Relaxed structures from a DFT study of the gas-phase insertion AlF3 + SiHCl → Al(SiHClF)F2

They can include metastable forms and fragments. Learned potentials proposed many of the starting structures.

A free molecule (1 Al, 1 Cl, 3 F, 1 H and 1 Si atoms, singlet), relaxed in ωB97X-D3(BJ):
7
pbc="F F F"
Al 0.38 -1.166 0.693
F 0.727 -2.561 -0.109
F 0.33 -1.191 2.337
F 0.397 2.141 0.257
Si -0.113 0.857 -0.552
H 0.434 0.952 -1.923
Cl -2.155 0.968 -0.703

The reactants' complex (1 Al, 1 Cl, 3 F, 1 H and 1 Si atoms, singlet), relaxed in ωB97X-D3(BJ):
7
pbc="F F F"
Al -0.428 0.352 -0.861
F -1.798 1.166 -1.252
F -0.793 -0.869 0.397
F 0.522 -0.323 -2.017
Si 0.283 -0.543 1.887
H 1.446 -1.219 1.187
Cl 0.769 1.437 0.66

An intermediate (1 Al, 1 Cl, 3 F, 1 H and 1 Si atoms, singlet), relaxed in ωB97X-D3(BJ):
7
pbc="F F F"
Al -0.227 -0.667 0.669
F -1.21 -0.745 1.983
F 0.742 -1.919 0.239
F -1.116 0.017 -0.721
Si -0.117 1.622 -0.79
H 0.57 0.836 0.648
Cl 1.358 0.856 -2.028
